Simulation summary

[HSE06 on r²SCAN+rVV10 geometries] Pca2₁ ZrO₂ with 3.12% Sr on cation sites, compensated by vacancies on 1.56% of O sites, in-plane lattice fixed to the polar phase's (001) plane at -2% biaxial strain, most stable orientation of this phase, one Zr₃₁SrO₆₃ special quasirandom structure (remark: not checked against measurements): calculated energy band gap (counting any defect levels) = 5.14 eV
[PBEsol on HSE06 geometries] amorphous In₃GaZn₂O₈ capped with amorphous HfO₂, model's only Hf atom bonded to five O in the amorphous HfO2 in a stack (remark: atoms' shifts narrowly missed their lab check; one small model of the interface; the frozen core made Hf's shifts 21% too large in test molecules): initial-state ΔE_B(Hf 4f) relative to the mean E_B inside amorphous HfO₂ = -0.32 eV
[DFT (r2SCAN)] nitrogen incorporated in place of oxygen in an amorphous In-Zn-O network (In-to-Zn ratio of 2 to 1), charge +1, as N bonded to an O, with O bonded to Zn at 2.02 Å, In at 2.09 Å, and N bonded to In at 2.11 Å, In at 2.15 Å, In at 2.27 Å (remark: a learned potential made the glass): interatomic distance of the O–N bond = 1.502 angstrom, highest harmonic wavenumber of the defect with the host atoms frozen = 827 cm^-1, QTAIM charge of that O atom = -0.92 e, QTAIM charge of that N atom = -0.85 e
[r²SCAN+rVV10] gaseous germanium tetrachloride (GeCl4), Ge atom (bonded to 4 Cl), isolated-molecule calculation: Ge-Cl bond distance = 2.11 angstrom